HSE12 gives Pb2Zn2S3Te (Amm2) a theoretical energy gap of 1.2 eV. DFT (r2SCAN) gives HfTaMoS6 (R3) a theoretical energy gap of 0.0 eV. HSEsol gives Y6Ir4AgAu (I4/mmm) a theoretical energy gap of 0.0 eV. DFT (r2SCAN) predicts that La2MnCo3As4 (P-4m2) has a theoretical energy gap of 0.0 eV. HSEsol gives WNi4Ag3 (I4/mmm) a theoretical energy gap of 0.0 eV. rSCAN gives Hg2ZnSe3 (P-3m1) a theoretical energy gap of 0.0 eV. evGW@r²SCAN predicts that Be2Zn3SSe4 (I-4m2) has a theoretical energy gap of 3.6 eV. PBEsol0 predicts that InSbS3 (Cmc21) has a theoretical energy gap of 1.9 eV. r²SCAN+D3(BJ) gives C2H10N2S5 (P21212) a theoretical energy gap of 1.3 eV. hybrid DFT (HSE06) predicts that In3AlP3Sb (Pm) has a theoretical energy gap of 0.4 eV. DFT (r2SCAN) predicts that In2NP (P3m1) (P3m1 order with 12% unlike pairs) has a theoretical energy gap of 0.0 eV. TM gives MoCr2C (Cmcm) a theoretical energy gap of 0.0 eV. hybrid DFT (HSE06) gives Ni3Fe (P63/mmc) a theoretical energy gap of 0.0 eV. hybrid DFT (HSE06) gives Sc2TiCu (P4/mmm) (-1.5% uniaxial strain along [001]) a theoretical energy gap of 0.0 eV. GW (G₀W₀@r²SCAN) predicts that MoF6 (Pnma) (+1.5% uniaxial strain along [001], other dimensions held) has a theoretical energy gap of 7.6 eV. r²SCAN+rVV10 gives Y2Fe2In (Cmmm) (-1.6% biaxial strain in the (010) plane) a theoretical energy gap of 0.0 eV.